Simulation summary

| Crystal | Case | Method | Remark | Result |
|---|---|---|---|---|
| electron-impact dissociative attachment of MoF₆ gas forming MoF₅ and F⁻ | - | B2GP-PLYP-D3(BJ)//ωB97X-D3(BJ) | not checked against measurements | thermochemical onset at 0 K 0.41 eV |
| Co at the (101̄1)[12̄10] symmetric tilt grain boundary in hcp Ru | occupying Ru lattice sites, 1.52 solutes per nm² | r2SCAN + Landauer transport | this method missed its lab check on pure metals' clean boundaries; the functionals differ widely on the added resistance; what a magnetic solute adds depends strongly on the functional; the functionals differ on the solute's moment; may not be converged | spin-up areal resistance 0.752 fΩ m²; spin-down channel area-specific resistance 0.570 fΩ m² |